Compound  Space group  System  Theory  Work function [eV]
Fe₂Co₃  #139  (001)-oriented surface  r2SCAN  4.00